formula	symmetry	case	method	remark	result
AuIn2SnBi	P3m1	-	r2SCAN meta-GGA	-	volume 27 Å³ per atom
monoclinic As2SeOBr2	Pm	-	r²SCAN+D3(BJ)	-	volume 25 Å³ per atom
rhombohedral Co3Ga2Ge2 (cobalt gallium germanide)	R-3m	-	PET-OMat-S (machine-learned potential)	-	volume 13 Å³ per atom
tetragonal Ta-V-Mo-Ga compound TaVMoGa4	I-4m2	-	HSE06 hybrid DFT	-	formation energy -0.2 eV per atom
tetragonal PtRbCsCl4Br2	I-4m2	-	DFT (PBEsol)	-	volume 30 Å³ per atom
hexagonal Ti4NiGaN2 (titanium nickel gallium nitride)	P-6m2	-	r2SCAN meta-GGA	-	volume 12 Å³ per atom
HfZr3Ti3Mg	P3m1	-	SOGGA	-	formation energy 0.1 eV per atom
antiperovskite SnSr3O	-	(001) in-plane biaxial strain of -1%	TPSSh	doubtful: the k-points may have missed a band edge, or a crossing of bands	calculated direct gap E_g,dir 0.210 eV
AgSbGa2S5	-	sheet, +2% biaxial strain in its plane	PBEsol+D3(BJ)	doubtful	elastic strain energy 4.725 meV atom⁻¹
PdSe2	Pa-3	-	BEEF-vdW	-	Voigt–Reuss–Hill shear modulus 14.03 GPa; Young's modulus (Voigt–Reuss–Hill average) 39.55 GPa; elastic constant C11 82.18 GPa; elastic constant C12 68.57 GPa; elastic constant C44 22.68 GPa; polycrystalline Poisson's ratio ν (Hill average) 0.410
NbPtS2Se2	Pm	at 3 GPa	TPSS	-	near-Fermi-level density of states (DOS, window half-width ≈ 0.2 eV) 0.476 states/eV per atom
rhombohedral Sr-Ca-Ir-Rh compound SrCaIr3Rh	R-3m	-	r2SCAN meta-GGA	-	near-Fermi-level density of states (DOS, window half-width ≈ 0.4 eV) 0.899 states/eV per atom
Hf6PdGa2	P-62m	-	HSE06 hybrid DFT	-	calculated VBM–CBM gap 0.0 eV
tetragonal In-Sc-Pd compound In2ScPd3	P4/mmm	-	r2SCAN meta-GGA	without LO-TO splitting	highest-frequency Γ mode without LO–TO splitting 242 cm⁻¹
monoclinic HfS3 (hafnium sulfide)	P21/m	uniaxially strained by -3% along [100]	DFT-LDA	-	volume 18 Å³ per atom
monoclinic C6H6INO	P21	at a pressure of 1 GPa	PET-OMAD-S+D3(BJ) (machine-learned potential)	-	volume 10 Å³ per atom